At the WC level, trigonal BaF6PbSr [P3m1] (remark: doubtful: it includes the strain energy of another functional's geometry) shows a SrBa2F6–SrPb2F6 mixing energy (P-3m1 endmembers as reference) of 2.806 meV/atom.